Compound; System; Method; Remark; Local s spin magnetization inside the PAW sphere [electrons]; p-projected spin density integrated over the atomic PAW sphere [electrons]
amorphous InGaZnO₄; "O atom (neighbours Ga at 1.82 Å (which has 4 O), Zn at 1.95 Å (4 O), Zn at 1.97 Å (4 O); 5.86 Å from the defect) at an O vacancy (charge +1; the missing O was bonded to 2 Ga and 1 Zn; nearest metals Ga at 1.1 Å, Zn at 2.1 Å, Ga at 2.8 Å, Ga at 3.0 Å and Ga at 3.2 Å)"; r2SCAN; "a learned potential made the glass; this form is never the stable one in HSE06"; 0.006; 0.044